Calculated properties

a C dangling bond (backed by three Si) near the interface of SiO2 on the polar faces of 4H-SiC, 0.8 Å into the 4H-SiC from interface 2, the C face, (000-1), of 4H-SiC against SiO2, total charge 0, reaction: C• + HF → C-F + H
functional: LC-ωPBE
remark: one path at one site in one model; not checked against measurements
IS energy referenced to the separated reactants, neutral dangling bond and gas-phase HF: 0.72 eV
saddle-point energy relative to the neutral dangling bond and HF at infinite separation: 3.56 eV
formation energy of the final state from the neutral dangling bond and gas-phase HF: 2.21 eV
asymptotic reaction energy (separated reactants to separated products): 2.13 eV